crystal & symmetry & method & static permittivity \\
\hline
H₂As₂ZrO₆ & P-3, #147 & DFT (LDA) & 11 \\